DFT results

| Compound | Case | Method | Remark | Sn 3d5/2 binding-energy shift from the gas-phase Sn(NMe2)4 reference (Sn bonded to 4 N) [eV] |
|---|---|---|---|---|
| β-phase Ga2O3 (010) facet with a hydroxyl layer of 5.8 terminally bound and 5.8 bridge-bonded OH per nm² | Sn atom (in C4H12N2Sn; bonded to 2 N, and to 4 O of the surface) of the adsorbed product of the step O-H* + O-Sn(NMe2)3* → (O)2Sn(NMe2)2* + HNMe2 (earlier: Sn(NMe2)4 binds at O-H and loses NMe2 as HNMe2), coverage 0.73 per nm² | HSE06 ΔSCF on r²SCAN+rVV10 geometries | not checked against measurements; the product may have lower forms | -0.32 |